First-principles data

crystal & space group & system & theory & average outward breathing displacement of the defect's nearest neighbours [Å] & maximum host-atom displacement [Å] \\
\hline
intermetallic RuNiCu$_2$Al$_4$ & Amm2, #38 & neutral Ni$_{\mathrm{Ru}}$, 32-atom supercell & r2SCAN & -0.010 & 0.043 \\